Computed values

amorphous gallium zinc oxide with an atomic Ga:Zn ratio of 5:1, Zn atom (bonded to 4 O; 3.79 Å from the defect) at an O vacancy (charge +2; the missing O was bonded to 2 Ga and 1 Zn; nearest metals Ga at 1.6 Å, Ga at 2.4 Å, Zn at 2.8 Å, Ga at 3.4 Å and Ga at 3.6 Å) | HSE06 on r²SCAN geometries (remark: such values missed their lab check; a learned potential made the glass) | C_Q(⁶⁷Zn) 11.1 MHz
GaNi (Pm-3m, cubic), brittle cleavage parallel to the (111) crystallographic plane, cleaved with a step, in-plane cell dimensions 4.07 × 7.05 Å | RPBE on rescaled r²SCAN geometries (remark: not checked against measurements) | relaxed work of separation W_sep for the lowest-energy structure found with r2SCAN (both surfaces combined) 2.08 J m⁻²
NiCl2 adsorbate on NiAl(100), Al-terminated | optB88-vdW//rev-vdW-DF2 (remark: the same calculation in rev-vdW-DF2 missed its lab check) | surface binding energy of the adsorbate, Eb (negative if bound) -5.55 eV | formation energy w.r.t. Ni(s) + HCl(g) + H2(g) -4.28 eV
ordered Hf0.5Zr0.5O2 (Pc, monoclinic), O self-interstitial, spin-polarized, total moment 1 μB at charge state -1 and 0 μB at charge state -2 | HISS (remark: one charge is never the lowest (negative U)) | mass-weighted atomic displacement between the relaxed -1 and -2 charge states 3.42 amu^½ Å | maximum ionic displacement between the -1 and -2 charge states 0.30 Å
protolytic elimination of HCl from SnCl2 + HI to form SnClI in the gas phase | transition-state theory with Eckart tunneling on PBE0-D3(BJ)//ωB97X-D3(BJ) (remark: the same calculation in ωB97M-V missed its lab check on rates; overstated, as the saddle lies below the reactants) | log10 rate constant (cm3 molecule-1 s-1, 100 °C, high-P limit) -10.0 | log10 rate constant (cm3 molecule-1 s-1, 200 °C, high-P limit) -10.6 | log10 rate constant (cm3 molecule-1 s-1, 300 °C, high-P limit) -10.9 | log10 rate constant (cm3 molecule-1 s-1, 400 °C, high-P limit) -11.2
product complex of the gas-phase ligand exchange Nb((CH3)3CN)(N(CH3)2)3 + SiH2I2 → Nb((CH3)3CN)(N(CH3)2)2I + SiH2IN(CH3)2, calculated as a singlet | ωB97X-D3(BJ) | Si–N distance (bond formed in the reaction) 1.82 Å | Si-N Mayer bond order (bond formed by the reaction) 0.81
Cd single atom on pristine GaSe monolayer, free-standing, at its adsorption site | r²SCAN+rVV10 (remark: this method missed its lab check) | normal distance to the central plane of the 2D layer 5.36 Å
amorphous indium gallium zinc oxide with an atomic ratio of In:Ga:Zn = 1:1:2, O atom (bonded to 2 In, 1 Ga and 1 Zn at 1.83 to 2.29 Å), defect-free, melt-quenched sample 8 | DFT (r2SCAN) (remark: such values missed their lab check; a learned potential made the glass) | C_Q(¹⁷O) 2.48 MHz | quadrupolar asymmetry 0.88
low quartz (SiO2), substitutional F on the O site paired with substitutional Hf on the Si site, charge 0, spin 1/2, about C1 symmetry, nucleus: O with 2 Si at 1.62 Å, 1.62 Å from the atom with the most spin, the higher in isotropic coupling's size of 2 such | hybrid DFT (HSE06) (remark: this charge is never the stable one) | site-projected net spin of p character (PAW sphere) 0.077 electrons
amorphous Al2O3 between TiN(001) electrodes, added O atom (bonded to 2 Al at 1.86 to 1.91 Å and 1 Ti at 1.97 Å; 1.9 Å into the amorphous Al2O3 from the electrode's outer plane) at interstitial O (1.9 Å into the amorphous Al2O3 from the electrode's outer plane) in a stack | r²SCAN ΔSCF (remark: atoms' shifts narrowly missed their lab check; one small model of the interface; the stack has a lower, rebuilt form; includes a wider rearrangement of the stack; the oxide's binding energies are probably too high) | O 1s BE (vs. EF, calibrated to one measured line) 530.58 eV
Si0.25Ge0.75(001)-(2×1) with all other surface sites capped by H, band of the twist of BH2 bonded to two Si (mixed with the wag of H bonded to B and Si; one mode per cell) at the reacting site after the step B2H6(g) → BH3* + BH3(g) (at the two atoms of one dimer (bare Si and bare Si)), supercell cross-section 2.5 nm² | r²SCAN+rVV10 (remark: the product may have lower forms) | harmonic frequency ω 934 cm-1 | harmonic frequency with H replaced by D 671 cm-1
near-interface O vacancy with incorporated H in the SiO2/Si(001) stack, in the amorphous SiO2, 0.5 Å away from interface 1 | TASK (remark: one site in one model; shallow levels aren't counted) | q(EF = E_VBM), Si 1 e | q(EF = EC), Si -1 e
ZnO, substitutional N on the O site paired with the Zn self-interstitial, charge +1, C1 symmetry, local vibrational mode: the 3rd highest of 3 found about its light atoms, mostly of atoms other than the defect's N, in a phonon gap | DFT (r2SCAN) | fractional contribution to the mode kinetic energy from a Zn neighbour 1.93 Å away from the N of the defect 0.17 | fractional contribution to the mode kinetic energy from a Zn neighbour 1.98 Å away from the N of the defect 0.13 | fractional contribution to the mode kinetic energy from a Zn neighbour 2.04 Å away from the N of the defect 0.12 | fractional contribution to the mode kinetic energy from a Zn neighbour 2.02 Å away from the N of the defect 0.05 | fractional contribution to the mode kinetic energy from a Zn neighbour 1.96 Å away from the N of the defect 0.03
beta-Ga2O3 (C2/m), N on O's site next to Sn on Ga's site, charge +1, spin 1/2, on the Ga site with 6 O at a mean 2.00 Å and the O site with 3 Ga at a mean 1.87 Å, about Cs symmetry, nucleus: Sn with 5 O at 2.03 to 2.11 Å and 1 N at 2.05 Å, part of the defect, 2.05 Å from the atom with the most spin | PBEsol on HSE06 geometries | spin density integrated over the atom's Voronoi cell -0.002 electrons
atomic P adlayer on the Al/Cu-terminated θ-CuAl2(101) surface, cell cross-section 1.41 nm^2 | rev-vdW-DF2 (remark: the surface itself rearranges; may be far too high, as forms that rebuild the surface were set aside) | eΦ at an adsorbate coverage of 10.7 per nm² 4.89 eV | average Bader charge per adsorbate at a coverage of 10.7 nm⁻² -1.27 e | eΦ at an adsorbate coverage of 12.8 per nm² 4.89 eV | average Bader charge per adsorbate at a coverage of 12.8 nm⁻² -1.11 e
GaN, substitutional Cd on the Ga site paired with substitutional Mg on the Ga site, charge -1, spin 1/2, about Cs symmetry, nucleus: N with 3 Ga at 1.91 to 1.92 Å and 1 Mg at 2.05 Å, 3.11 Å from the atom with the most spin | hybrid DFT (HSE06) | principal component of A(¹⁴N) with the smallest absolute value 1.78 MHz | ¹⁴N A-tensor eigenvalue of intermediate magnitude 1.78 MHz | largest-magnitude principal value of the ¹⁴N hyperfine tensor 10.2 MHz | core polarisation term of the ¹⁴N isotropic HFCC -2.72 MHz